Relaxed structures from a DFT study of interstitial Cu at the Cd core of the Frank partial of interstitial type in CdTe (F-43m)

They can include metastable forms and reference structures, such as a clean host or a free molecule. Learned potentials proposed many of the starting structures, and made any amorphous part.

The defect in the dipole's cell (Cd312CuTe312), relaxed in r2SCAN:
625
Lattice="24.1519 -24.6526 0.0031 23.9229 24.6526 -0.1369 0 0 18.5481" pbc="T T T"
Cd 33.601 0.374 -0.058
Cd 41.673 2.23 -0.109
Te 33.557 3.339 -0.071
Te 19.87 7.138 -0.055
Te 28.046 7.092 -0.076
Cd 22.593 8.011 -0.067
Cd 30.713 8.12 -0.09
Cd 38.498 9.311 -0.113
Te 22.68 10.865 -0.087
Te 30.764 10.991 -0.108
Cd 25.372 11.793 -0.097
Cd 17.417 12.189 -0.071
Cd 33.291 12.337 -0.114
Cd 28.082 15.631 -0.121
Cd 27.934 -18.431 -0.025
Te 27.933 -15.614 -0.021
Cd 30.624 -14.76 -0.017
Cd 22.645 -14.66 -0.022
Te 14.688 -12.51 0.021
Te 30.635 -11.944 -0.022
Te 22.642 -11.828 -0.02
Cd 17.26 -11.251 0
Cd 33.404 -11.346 -0.023
Cd 25.311 -10.847 -0.025
Te 9.507 -9.479 0.01
Te 33.362 -8.492 -0.029
Te 17.363 -8.408 0
Cd 12.055 -8.162 0.032
Te 25.348 -8.008 -0.027
Cd 36.14 -7.967 -0.027
Cd 19.941 -7.161 -0.016
Cd 28.052 -7.104 -0.028
Cd 6.771 -5.107 0.019
Te 36.078 -5.083 -0.001
Te 19.969 -4.302 -0.016
Te 28.117 -4.254 -0.029
Cd 30.858 -3.425 -0.026
Cd 22.645 -3.305 -0.024
Te 6.72 -2.287 0.003
Te 30.886 -0.535 -0.007
Te 22.624 -0.448 -0.029
Cd 17.059 0.315 -0.024
Cd 25.345 0.46 -0.023
Te 17.021 3.325 0.028
Te 25.314 3.314 -0.045
Cd 28.034 4.234 -0.047
Cd 19.748 4.253 -0.027
Cd 35.812 5.125 -0.025
Te 11.862 8.558 0.031
Cd 14.703 8.773 -0.023
Te 14.641 11.643 -0.041
Te 12.226 -5.336 0.057
Cd 11.83 5.8 0.3
Cd 37.839 2.062 0.875
Te 8.084 1.555 2.012
Te 43.128 -2.348 2.126
Cd 40.512 -1.394 2.094
Cd 13.675 -1.035 2.1
Te 40.239 -5.799 2.177
Cd 42.995 -5.159 2.176
Te 16.008 -4.682 2.244
Cd 8.068 -1.243 2.229
Te 40.308 1.392 2.196
Cd 5.384 2.394 2.181
Cd 45.518 2.399 2.151
Te 12.863 4.11 2.241
Te 37.38 4.479 2.232
Cd 39.929 5.756 2.155
Te 32.107 7.194 2.222
Cd 26.668 8.017 2.244
Cd 34.553 8.699 2.201
Te 26.732 10.869 2.222
Te 18.648 11.078 2.248
Te 34.689 11.54 2.203
Cd 21.377 11.862 2.234
Cd 29.395 11.897 2.213
Te 21.416 14.701 2.209
Te 29.459 14.75 2.196
Cd 24.106 15.6 2.202
Cd 16.09 16.032 2.219
Cd 32.045 15.958 2.202
Te 24.111 18.434 2.179
Cd 26.763 19.415 2.183
Cd 24.135 23.225 2.161
Te 24.22 -23.258 2.279
Te 21.397 -19.442 2.304
Cd 24.023 -18.418 2.297
Te 16.017 -16.081 2.32
Te 31.93 -15.749 2.289
Te 23.972 -15.594 2.299
Cd 18.615 -14.906 2.308
Cd 26.63 -14.624 2.292
Te 34.693 -12.35 2.319
Te 18.661 -12.075 2.311
Te 26.646 -11.796 2.295
Cd 13.29 -11.746 2.347
Cd 21.273 -10.927 2.299
Cd 29.348 -10.917 2.293
Te 37.436 -9.053 2.286
Te 21.317 -8.081 2.298
Te 29.386 -8.081 2.29
Cd 15.947 -7.537 2.287
Cd 32.138 -7.335 2.286
Cd 23.988 -7.079 2.294
Te 8.228 -5.864 2.314
Te 32.187 -4.461 2.287
Te 24.037 -4.23 2.288
Cd 34.97 -3.756 2.318
Cd 18.564 -3.395 2.303
Cd 26.744 -3.313 2.29
Te 2.848 -2.402 2.321
Te 35.022 -0.8 2.268
Te 18.508 -0.511 2.301
Te 26.767 -0.458 2.288
Cd 29.495 0.436 2.314
Cd 21.211 0.472 2.284
Te 21.169 3.334 2.289
Te 29.45 3.303 2.268
Cd 23.907 4.225 2.278
Cd 32.141 4.291 2.253
Cd 15.652 4.588 2.27
Te 5.056 5.206 2.275
Cd 7.703 6.097 2.282
Te 23.965 7.079 2.254
Te 15.845 7.507 2.283
Cd 18.597 8.218 2.265
Cd 13.35 12.734 2.278
Te 13.429 -8.911 2.37
Cd 10.803 -4.602 2.371
Cd 10.545 9.478 2.381
Te 10.879 -1.765 2.466
Cd 37.112 0.067 4.07
Te 39.047 -2.05 4.399
Cd 38.913 -4.847 4.503
Cd 44.391 -1.417 4.46
Te 4.017 1.441 4.484
Te 44.27 1.391 4.454
Cd 41.619 2.291 4.544
Cd 8.98 2.36 4.542
Te 41.38 5.084 4.48
Cd 11.788 5.473 4.453
Te 35.981 7.897 4.494
Cd 30.723 8.115 4.544
Cd 38.502 9.272 4.502
Te 30.766 10.987 4.531
Cd 25.377 11.798 4.539
Cd 33.3 12.322 4.532
Te 25.432 14.643 4.518
Te 17.374 14.998 4.539
Cd 28.093 15.643 4.514
Cd 20.12 15.697 4.525
Te 20.131 18.52 4.495
Te 28.112 18.483 4.492
Cd 22.814 19.412 4.496
Te 22.865 22.243 4.473
Cd 25.524 -22.239 4.551
Te 25.308 -19.415 4.606
Cd 20.077 -18.522 4.624
Cd 27.945 -18.439 4.597
Te 20.012 -15.712 4.629
Te 27.929 -15.62 4.603
Cd 30.615 -14.76 4.588
Cd 22.643 -14.652 4.618
Te 14.704 -12.542 4.645
Te 30.634 -11.942 4.608
Te 22.64 -11.822 4.62
Cd 33.396 -11.308 4.633
Cd 17.255 -11.235 4.617
Cd 25.311 -10.846 4.614
Te 33.364 -8.465 4.61
Te 17.345 -8.39 4.603
Te 25.35 -8.007 4.613
Cd 36.145 -7.943 4.601
Cd 19.936 -7.177 4.615
Cd 28.054 -7.104 4.61
Cd 6.801 -5.074 4.609
Te 36.09 -5.061 4.619
Te 19.978 -4.317 4.602
Te 28.116 -4.254 4.608
Cd 14.693 -3.938 4.636
Cd 30.858 -3.426 4.602
Cd 22.65 -3.306 4.601
Te 6.841 -2.244 4.574
Cd 4.159 -1.378 4.61
Te 22.635 -0.451 4.593
Te 30.903 -0.538 4.624
Cd 17.108 0.413 4.627
Cd 33.633 0.365 4.56
Cd 25.355 0.459 4.602
Te 25.323 3.313 4.594
Te 33.552 3.327 4.574
Te 16.974 3.366 4.588
Cd 28.044 4.232 4.587
Cd 19.729 4.253 4.597
Cd 35.855 5.043 4.6
Te 8.979 5.165 4.605
Te 19.868 7.138 4.586
Te 28.053 7.091 4.56
Cd 22.594 8.01 4.573
Te 11.846 8.318 4.633
Cd 14.654 8.736 4.586
Te 22.685 10.865 4.551
Te 14.605 11.602 4.597
Cd 17.383 12.161 4.562
Te 9.508 -9.49 4.662
Cd 12.03 -8.119 4.689
Te 14.589 -1.081 4.688
Te 12.139 -5.286 4.759
Te 11.722 1.761 4.946
Cd 11.563 -1.098 5.092
Cd 37.73 2.008 5.779
Cd 40.496 -1.376 6.708
Cd 45.56 2.382 6.749
Te 40.24 -5.811 6.819
Cd 42.991 -5.156 6.816
Te 43.113 -2.347 6.778
Te 7.681 1.397 6.806
Cd 39.974 5.785 6.808
Cd 34.583 8.65 6.829
Te 34.703 11.498 6.838
Cd 29.392 11.894 6.847
Te 21.415 14.699 6.843
Te 29.451 14.747 6.835
Cd 24.107 15.6 6.834
Cd 32.028 15.971 6.833
Te 24.125 18.435 6.808
Cd 26.78 19.42 6.806
Cd 24.158 23.243 6.77
Te 24.283 -23.238 6.887
Te 21.396 -19.456 6.934
Te 29.211 -19.4 6.927
Cd 24.018 -18.428 6.92
Te 31.912 -15.709 6.919
Te 23.974 -15.604 6.932
Cd 18.611 -14.882 6.941
Cd 26.636 -14.644 6.927
Te 34.697 -12.396 6.928
Te 18.649 -12.053 6.941
Te 26.638 -11.814 6.931
Cd 21.268 -10.921 6.938
Cd 29.339 -10.944 6.93
Te 37.428 -9.057 6.914
Te 21.31 -8.076 6.936
Te 29.367 -8.107 6.929
Cd 32.115 -7.364 6.933
Cd 23.982 -7.076 6.928
Te 16.095 -4.756 6.936
Te 32.145 -4.498 6.926
Te 24.024 -4.227 6.925
Cd 18.61 -3.383 6.92
Cd 26.734 -3.314 6.923
Te 2.874 -2.393 6.91
Te 18.551 -0.506 6.921
Te 26.759 -0.46 6.924
Cd 29.49 0.429 6.934
Cd 21.241 0.477 6.911
Te 40.349 1.41 6.865
Cd 5.077 2.444 6.884
Te 21.162 3.339 6.915
Te 29.449 3.297 6.907
Cd 23.9 4.226 6.906
Cd 32.139 4.287 6.89
Te 37.408 4.545 6.914
Cd 7.72 6.152 6.911
Te 23.969 7.079 6.89
Te 32.112 7.186 6.861
Te 15.819 7.493 6.919
Cd 26.672 8.016 6.877
Cd 18.59 8.215 6.902
Cd 10.546 9.413 6.923
Te 26.73 10.867 6.858
Te 18.639 11.073 6.882
Cd 21.372 11.859 6.866
Cd 13.343 12.733 6.916
Cd 16.083 16.021 6.857
Te 16.015 -16.056 6.965
Cd 13.298 -11.779 6.96
Te 13.444 -8.945 6.979
Cd 15.977 -7.606 6.95
Te 8.167 -5.853 6.959
Cd 34.93 -3.847 6.963
Cd 8.085 -1.415 6.96
Te 34.879 -0.905 6.954
Cd 15.914 4.542 6.979
Cd 10.697 -4.525 7.092
Te 12.984 4.72 7.107
Te 10.757 -1.756 7.607
Te 12.018 2.135 7.656
Cd 37.029 -0.011 8.613
Te 14.543 -0.915 8.825
Cd 9.226 2.523 8.81
Te 39.025 -2.05 9.022
Cd 38.907 -4.849 9.132
Cd 44.424 -1.421 9.085
Te 44.336 1.389 9.084
Te 41.403 5.08 9.131
Cd 38.493 9.287 9.145
Cd 33.299 12.323 9.143
Te 20.145 18.533 9.131
Te 28.079 18.469 9.138
Cd 22.83 19.418 9.124
Te 22.901 22.248 9.094
Cd 25.455 -22.23 9.248
Te 25.292 -19.407 9.245
Cd 27.93 -18.435 9.246
Cd 22.648 -14.656 9.25
Cd 33.403 -11.354 9.249
Cd 25.308 -10.85 9.248
Te 33.361 -8.502 9.242
Te 25.34 -8.012 9.246
Cd 36.141 -7.971 9.24
Cd 28.043 -7.113 9.244
Te 28.1 -4.263 9.243
Cd 14.67 -3.758 9.163
Cd 30.84 -3.44 9.24
Cd 22.643 -3.307 9.247
Te 22.624 -0.45 9.241
Cd 17.06 0.313 9.249
Cd 33.568 0.341 9.223
Cd 25.346 0.457 9.24
Te 3.936 1.427 9.233
Cd 41.697 2.286 9.17
Te 25.313 3.312 9.227
Te 33.544 3.311 9.22
Cd 28.033 4.23 9.218
Cd 19.748 4.252 9.245
Te 9.058 5.262 9.222
Te 19.868 7.137 9.219
Te 28.05 7.089 9.196
Te 35.982 7.882 9.163
Cd 22.592 8.01 9.205
Cd 30.719 8.115 9.173
Te 22.678 10.864 9.187
Te 30.766 10.987 9.164
Te 14.64 11.642 9.23
Cd 25.37 11.793 9.175
Cd 17.417 12.187 9.204
Te 25.419 14.637 9.156
Te 17.391 15.019 9.177
Cd 28.079 15.632 9.151
Cd 20.137 15.712 9.161
Cd 20.094 -18.513 9.256
Te 20.013 -15.705 9.257
Te 27.931 -15.618 9.251
Cd 30.622 -14.766 9.256
Te 14.688 -12.529 9.293
Te 30.632 -11.95 9.25
Te 22.639 -11.826 9.254
Cd 17.256 -11.258 9.271
Te 9.511 -9.492 9.279
Te 17.362 -8.413 9.273
Cd 12.056 -8.167 9.302
Cd 19.939 -7.164 9.256
Te 12.227 -5.341 9.329
Cd 6.768 -5.104 9.291
Te 36.087 -5.094 9.265
Te 19.968 -4.304 9.257
Te 6.718 -2.285 9.277
Cd 4.058 -1.392 9.264
Te 30.852 -0.551 9.273
Te 17.02 3.324 9.301
Cd 35.84 5.028 9.251
Te 11.861 8.556 9.305
Cd 14.701 8.772 9.25
Cd 11.829 5.799 9.574
Cd 37.735 1.996 10.218
Cd 40.508 -1.352 11.3
Te 8.083 1.556 11.286
Cd 42.994 -5.151 11.45
Te 43.116 -2.339 11.397
Cd 13.677 -1.036 11.372
Cd 45.521 2.392 11.425
Cd 39.986 5.787 11.447
Cd 34.547 8.696 11.449
Cd 24.132 23.223 11.435
Te 40.24 -5.801 11.454
Te 16.009 -4.684 11.517
Cd 8.069 -1.242 11.503
Te 40.321 1.431 11.451
Cd 5.381 2.393 11.453
Te 29.436 3.3 11.544
Te 12.862 4.108 11.514
Cd 23.905 4.223 11.548
Cd 32.12 4.292 11.517
Cd 15.651 4.588 11.543
Te 5.053 5.205 11.547
Te 23.964 7.077 11.525
Te 32.103 7.192 11.498
Cd 26.666 8.017 11.511
Cd 18.596 8.217 11.539
Te 26.731 10.868 11.492
Te 18.647 11.077 11.524
Te 34.689 11.535 11.471
Cd 21.377 11.863 11.508
Cd 29.392 11.898 11.479
Te 21.415 14.702 11.483
Te 29.458 14.751 11.467
Cd 24.106 15.601 11.476
Cd 16.088 16.028 11.495
Cd 32.044 15.96 11.462
Te 24.11 18.435 11.452
Cd 26.763 19.415 11.457
Te 24.224 -23.259 11.556
Te 21.401 -19.447 11.576
Cd 24.027 -18.422 11.57
Te 16.017 -16.059 11.597
Te 31.928 -15.751 11.563
Te 23.968 -15.599 11.572
Cd 18.623 -14.898 11.581
Cd 26.627 -14.635 11.565
Te 34.692 -12.354 11.593
Te 18.658 -12.069 11.587
Cd 13.293 -11.751 11.613
Te 26.635 -11.807 11.569
Cd 21.272 -10.925 11.573
Cd 29.337 -10.939 11.567
Te 37.435 -9.059 11.556
Te 13.43 -8.915 11.641
Te 21.313 -8.081 11.572
Te 29.36 -8.105 11.564
Cd 15.948 -7.539 11.559
Cd 32.112 -7.384 11.558
Cd 23.983 -7.082 11.568
Te 8.228 -5.863 11.582
Cd 10.804 -4.601 11.641
Te 32.129 -4.515 11.56
Te 24.028 -4.234 11.562
Cd 34.907 -3.867 11.588
Cd 18.565 -3.397 11.577
Cd 26.734 -3.319 11.563
Te 2.846 -2.402 11.596
Te 34.876 -0.931 11.584
Te 18.508 -0.512 11.574
Te 26.746 -0.464 11.563
Cd 29.466 0.433 11.583
Cd 21.212 0.47 11.556
Te 21.168 3.332 11.562
Te 37.429 4.482 11.589
Cd 7.701 6.095 11.555
Te 15.844 7.506 11.556
Cd 13.349 12.729 11.551
Te 10.88 -1.763 11.738
Cd 10.544 9.475 11.656
Cd 37.071 -0.18 13.259
Te 39.114 -2.051 13.675
Cd 44.383 -1.416 13.726
Te 44.279 1.394 13.741
Cd 11.787 5.472 13.726
Te 22.858 22.245 13.749
Cd 25.526 -22.239 13.827
Cd 38.892 -4.858 13.762
Te 6.843 -2.245 13.846
Cd 33.568 0.322 13.848
Te 4.019 1.44 13.759
Cd 41.644 2.327 13.759
Cd 8.977 2.362 13.816
Te 33.536 3.319 13.848
Te 41.407 5.11 13.777
Cd 35.716 5.167 13.819
Te 28.044 7.093 13.832
Cd 22.594 8.009 13.846
Te 35.959 7.963 13.792
Cd 30.709 8.123 13.811
Cd 38.527 9.29 13.788
Te 22.686 10.864 13.824
Te 30.761 10.993 13.8
Cd 25.377 11.798 13.812
Cd 17.383 12.162 13.837
Cd 33.288 12.337 13.786
Te 25.434 14.643 13.791
Te 17.375 14.999 13.815
Cd 28.094 15.643 13.786
Cd 20.12 15.699 13.799
Te 20.131 18.523 13.768
Te 28.114 18.483 13.765
Cd 22.815 19.413 13.771
Te 25.309 -19.416 13.882
Cd 20.115 -18.511 13.902
Cd 27.946 -18.441 13.872
Te 20.017 -15.704 13.903
Te 27.928 -15.622 13.878
Cd 30.614 -14.765 13.864
Cd 22.65 -14.648 13.893
Te 14.699 -12.529 13.924
Te 30.632 -11.947 13.884
Te 22.639 -11.82 13.895
Cd 33.395 -11.317 13.909
Cd 17.256 -11.23 13.895
Cd 25.31 -10.848 13.89
Te 9.504 -9.478 13.927
Te 33.362 -8.474 13.887
Te 17.343 -8.386 13.879
Te 25.343 -8.009 13.888
Cd 36.147 -7.967 13.878
Cd 19.936 -7.176 13.891
Cd 28.047 -7.111 13.886
Cd 6.804 -5.076 13.88
Te 36.083 -5.083 13.9
Te 19.976 -4.317 13.878
Te 28.101 -4.261 13.885
Cd 14.694 -3.936 13.909
Cd 30.841 -3.44 13.879
Cd 22.648 -3.308 13.879
Cd 4.16 -1.378 13.883
Te 22.629 -0.452 13.87
Te 30.85 -0.547 13.909
Cd 17.11 0.413 13.9
Cd 25.347 0.458 13.881
Te 25.315 3.312 13.869
Te 16.974 3.366 13.862
Cd 28.032 4.236 13.861
Cd 19.73 4.253 13.871
Te 8.978 5.166 13.879
Te 19.869 7.137 13.859
Te 11.845 8.317 13.908
Cd 14.654 8.736 13.86
Te 14.605 11.602 13.872
Cd 12.03 -8.116 13.957
Te 12.139 -5.283 14.03
Te 14.59 -1.079 13.961
Cd 37.452 2.341 14.093
Te 11.719 1.765 14.223
Cd 11.563 -1.095 14.364
Cd 45.57 2.385 16.036
Cd 24.159 23.242 16.043
Te 40.237 -5.799 16.084
Cd 42.995 -5.158 16.091
Te 43.118 -2.346 16.056
Cd 40.492 -1.421 16.06
Te 7.682 1.396 16.082
Te 40.366 1.384 16.078
Te 37.388 4.582 16.143
Cd 40 5.804 16.102
Te 32.094 7.197 16.132
Cd 34.525 8.713 16.115
Te 26.731 10.869 16.132
Te 34.682 11.547 16.108
Cd 21.374 11.859 16.14
Cd 29.392 11.897 16.122
Te 21.418 14.699 16.115
Te 29.452 14.749 16.109
Cd 24.11 15.599 16.107
Cd 16.085 16.029 16.13
Cd 32.029 15.972 16.107
Te 24.127 18.435 16.081
Cd 26.784 19.419 16.08
Te 24.289 -23.238 16.165
Te 21.407 -19.455 16.219
Te 29.212 -19.399 16.203
Cd 24.029 -18.425 16.2
Te 31.914 -15.708 16.195
Te 23.976 -15.601 16.207
Cd 18.623 -14.878 16.22
Cd 26.638 -14.641 16.203
Te 34.699 -12.394 16.206
Te 18.651 -12.05 16.218
Cd 13.294 -11.764 16.24
Te 26.64 -11.811 16.206
Cd 21.271 -10.92 16.215
Cd 29.341 -10.94 16.204
Te 37.432 -9.057 16.196
Te 21.311 -8.075 16.212
Te 29.371 -8.102 16.203
Cd 15.976 -7.6 16.227
Cd 32.119 -7.359 16.207
Cd 23.983 -7.075 16.206
Te 8.168 -5.851 16.232
Te 16.094 -4.751 16.211
Te 32.149 -4.49 16.2
Te 24.024 -4.227 16.203
Cd 34.934 -3.847 16.236
Cd 18.61 -3.381 16.196
Cd 26.733 -3.314 16.205
Te 2.875 -2.394 16.183
Cd 8.085 -1.416 16.233
Te 34.913 -0.897 16.2
Te 18.55 -0.504 16.197
Te 26.749 -0.459 16.205
Cd 29.473 0.436 16.231
Cd 21.239 0.477 16.189
Cd 5.079 2.445 16.159
Te 21.16 3.339 16.191
Te 29.44 3.303 16.181
Cd 23.898 4.227 16.184
Cd 32.124 4.297 16.174
Cd 7.721 6.153 16.187
Te 23.967 7.08 16.164
Te 15.82 7.494 16.194
Cd 26.669 8.019 16.153
Cd 18.591 8.215 16.176
Cd 10.548 9.414 16.198
Te 18.641 11.074 16.156
Cd 13.346 12.732 16.193
Te 16.02 -16.044 16.254
Te 13.441 -8.932 16.253
Cd 15.915 4.543 16.253
Cd 10.698 -4.524 16.364
Te 12.986 4.722 16.381
Cu 38.127 2.262 16.778
Te 10.758 -1.755 16.879
Te 12.021 2.137 16.933
Cd 37.149 0.008 17.707
Te 14.541 -0.912 18.101
Cd 9.228 2.522 18.085
Te 39.008 -2.059 18.349
Cd 38.892 -4.873 18.4
Cd 14.669 -3.754 18.439
Cd 44.433 -1.421 18.366
Te 44.331 1.387 18.36
Te 41.397 5.037 18.411
Te 35.963 7.958 18.415
Te 25.422 14.637 18.43
Te 17.392 15.022 18.449
Cd 20.139 15.708 18.434
Te 20.147 18.53 18.404
Te 28.081 18.469 18.413
Cd 22.833 19.415 18.398
Te 22.906 22.245 18.367
Cd 25.46 -22.228 18.526
Te 25.297 -19.405 18.524
Cd 20.079 -18.527 18.533
Te 20.012 -15.716 18.534
Cd 4.061 -1.393 18.537
Te 3.94 1.426 18.508
Te 9.059 5.262 18.496
